DFT results

compound & symmetry & case & functional & strain energy per atom [meV atom⁻¹] & tension-positive uniaxial stress [GPa] \\
\hline
ordered ZnS0.5Se0.5 & P3m1 & uniaxial strain ε = +2% along [11-20] & SevenNet-0 (machine-learned potential) & 1.855 & 1.350 \\